First-principles data

crystal & system & functional & remark & result \\
\hline
InGaZnO4 (R3m) with Ti on 25% of the Ga sites (3.1×10²¹ cm⁻³) & crystal with Ga and Zn in separate layers, periodic array of neutral dopants, at the undoped r2SCAN lattice, no spin-orbit coupling & LAK on r2SCAN geometries & not checked against measurements; dopant states pin the Fermi level, so the carrier count is an estimate & band velocity relative to the undoped band's (corrected for the array's band folding, conduction band, at the level that 0.5 electrons per dopant would reach) 0.88; spectral weight kept by the unfolded band (conduction band, at the level that 0.5 electrons per dopant would reach) 82 %; share of the band on Ti (conduction band, at the level that 0.5 electrons per dopant would reach) 11 %; share of the band on the replaced atom before doping (conduction band, at the level that 0.5 electrons per dopant would reach) 4.6 % \\
InGaZnO4 (R3m) with Lu on 25% of the Ga sites (3.1×10²¹ cm⁻³) & crystal with Ga and Zn in separate layers, periodic array of neutral dopants, at the undoped r2SCAN lattice, no spin-orbit coupling & HSE06 on r2SCAN geometries & not checked against measurements & doped-to-undoped conduction band velocity ratio at the filling level for one electron per dopant, corrected for supercell band folding 1.03; spectral weight of the unfolded conduction band at the hypothetical E_F for n = N_dopant 91 %; site-projected CB weight on Lu (at the filling level for 1 electron/dopant) 2.1 %; percentage contribution of the replaced atom to the undoped conduction band, at the level it would fill to if each dopant gave one electron 4.3 % \\
InP (F-43m) with Cd on 1.56% of the In sites (3.1×10²⁰ cm⁻³) & periodic array of neutral dopants, at the undoped r2SCAN+rVV10 lattice, no spin-orbit coupling & r²SCAN & not checked against measurements & Fermi velocity relative to that of the undoped band, corrected for supercell zone folding 0.96; spectral weight retained by the unfolded band at E_F 92 %; Cd band character at E_F 2.0 %; contribution of the replaced host atom to the band at the Fermi surface before doping 0.4 % \\
Si (Fd-3m) with Sb on 3.12% of the Si sites (1.5×10²¹ cm⁻³) & periodic array of neutral dopants, at the undoped r2SCAN lattice, no spin-orbit coupling & TASK on r2SCAN geometries & not checked against measurements & Fermi velocity relative to that of the undoped band, corrected for supercell zone folding 1.01; spectral weight retained by the unfolded band at E_F 97 %; Sb band character at E_F 8.2 %; contribution of the replaced host atom to the band at the Fermi surface before doping 3.1 % \\
2H-stacked WS2 (P63/mmc) in which vanadium substitutes for 2% of the tungsten atoms (impurity density 3.7×10²⁰ cm⁻³) & bulk layered crystal, periodic array of neutral dopants, at the undoped r2SCAN+rVV10 lattice, no spin-orbit coupling & r2SCAN on r2SCAN+rVV10 geometries & not checked against measurements & Fermi velocity relative to that of the undoped band, corrected for supercell zone folding 0.97; spectral weight retained by the unfolded band at E_F 86 %; V band character at E_F 8.2 %; contribution of the replaced host atom to the band at the Fermi surface before doping 1.3 % \\
β-phase Ga2O3 (C2/m) doped on Ga sites to Sc/(Sc + Ga) = 1.67 at.% (6.3×10²⁰ Sc atoms/cm³) & periodic array of neutral dopants, site beside 6 O, at the undoped r2SCAN lattice, no spin-orbit coupling & TASK on r2SCAN geometries & not checked against measurements & doped-to-undoped conduction band velocity ratio at the filling level for one electron per dopant, corrected for supercell band folding 0.99; spectral weight of the unfolded conduction band at the hypothetical E_F for n = N_dopant 98 %; site-projected CB weight on Sc (at the filling level for 1 electron/dopant) 0.2 %; percentage contribution of the replaced atom to the undoped conduction band, at the level it would fill to if each dopant gave one electron 0.9 % \\
As-site-doped GaAs (F-43m) with 3.4×10²⁰ Te atoms per cm³ (1.56% of that sublattice) & periodic array of neutral dopants, at the undoped r2SCAN lattice, no spin-orbit coupling & TASK on r2SCAN geometries & not checked against measurements & Fermi velocity relative to that of the undoped band, corrected for supercell zone folding 1; spectral weight retained by the unfolded band at E_F 99 %; Te band character at E_F 1.0 %; contribution of the replaced host atom to the band at the Fermi surface before doping 0.6 % \\
Si (Fd-3m) with B on 0.781% of the Si sites (3.9×10²⁰ cm⁻³) & periodic array of neutral dopants, at the undoped r2SCAN lattice, no spin-orbit coupling & r²SCAN & not checked against measurements & Fermi velocity relative to that of the undoped band, corrected for supercell zone folding 1; spectral weight retained by the unfolded band at E_F 99 %; B band character at E_F 1.3 %; contribution of the replaced host atom to the band at the Fermi surface before doping 0.8 % \\
Si3Ge (P-4m2) doped with bismuth to 7.5×10²⁰ cm⁻³ (6.25% of the germanium sites) & ordered alloy, periodic array of neutral dopants, at the undoped r2SCAN lattice, no spin-orbit coupling & LAK on r2SCAN geometries & not checked against measurements & Fermi velocity relative to that of the undoped band, corrected for supercell zone folding 1; spectral weight retained by the unfolded band at E_F 85 %; Bi band character at E_F 7.7 %; contribution of the replaced host atom to the band at the Fermi surface before doping 1.6 % \\
ZnO (space group P63mc) doped with 2.6×10²¹ cm⁻³ Lu (6.25% of the Zn sublattice) & periodic array of neutral dopants, at the undoped r2SCAN lattice, no spin-orbit coupling & TASK on r2SCAN geometries & not checked against measurements & Fermi velocity relative to that of the undoped band, corrected for supercell zone folding 1; spectral weight retained by the unfolded band at E_F 97 %; Lu band character at E_F 2.8 %; contribution of the replaced host atom to the band at the Fermi surface before doping 2.7 % \\
SnO2 (P42/mnm) with H on 1.56% of the O sites (8.6×10²⁰ cm⁻³) & periodic array of neutral dopants, at the undoped r2SCAN lattice, no spin-orbit coupling & HSE06 on r2SCAN geometries & not checked against measurements & Fermi velocity relative to that of the undoped band, corrected for supercell zone folding 0.87; spectral weight retained by the unfolded band at E_F 87 %; H band character at E_F 0.6 %; contribution of the replaced host atom to the band at the Fermi surface before doping 0.7 % \\
InP (F-43m) with Si on 1.56% of the In sites (3.1×10²⁰ cm⁻³) & periodic array of neutral dopants, at the undoped r2SCAN+rVV10 lattice, no spin-orbit coupling & LAK on r2SCAN geometries & not checked against measurements & Fermi velocity relative to that of the undoped band, corrected for supercell zone folding 0.93; spectral weight retained by the unfolded band at E_F 87 %; Si band character at E_F 3.7 %; contribution of the replaced host atom to the band at the Fermi surface before doping 0.9 % \\